Calculated properties

Nb₃Te₂ in I4/mmm, #139, (001)-oriented surface | vdW-DF3-opt2 | surface energy 0.24 J/m2
La₃Sc₅O₁₂ in Ia3̄d, #230, point defect Cu_Sc | the study of a defect (r2SCAN, against HSE06's band edges) | defect's formation energy in mid-gap, under the growth that favours it 0.26 eV
Sc₂GeSe₄ in Fd3̄m, #227 | r2SCAN+rVV10 | density 4.46 g/cm³ | energy above competing phases 88 meV/atom | cohesive energy 4.72 eV/atom
Y3Rh5Ga2 in P4/mbm | DFT-r2SCAN | shear modulus 57 GPa | Young's modulus 149 GPa
Sr₃Al₂As₄ in C2/c, #15, point defect C_As | r2SCAN+rVV10, against HSE06's band edges | depth of C's deepest level 0.18 eV | C's acceptor level above the valence-band top 0.18 eV
Sr3TcO6 in P21/c | DFT-r2SCAN | density 5.20 g/cm³ | energy above competing phases 24 meV/atom | cohesive energy 5.42 eV/atom | states at Fermi level 0.18 per eV per atom
Cd₃BeS₄ in I4̄2m, #121 | HSE06+D3 | formation energy -0.83 eV/atom
Sc₂Mg₂Cu in I4/mmm, #139, species: N2 O2 | DFT-r2SCAN | energy given off on taking up N2 8.60 eV per molecule | mass that the first step takes up as N2 2.9 % | energy given off on taking up O2 13.31 eV per molecule | mass that the first step takes up as O2 2.0 %
Ti₃SiC in Cmcm, #63 | DFT-r2SCAN | formation energy -0.87 eV/atom
NaCu₃Te₂ in R3̄m, #166 | r2SCAN+rVV10 | density 6.42 g/cm³ | energy above competing phases 55 meV/atom | cohesive energy 3.37 eV/atom
ScAuIn in P-62m | DFT-r2SCAN | calculated band gap 0.00 eV
HfCu in Cmcm, #63, (010)-oriented surface | the study of a molecule's splitting in DFT (RPBE, on a path from the gas that only a learned potential relaxed) (remark: on (010)) | barrier to splitting gaseous O2 in RPBE 0.00 eV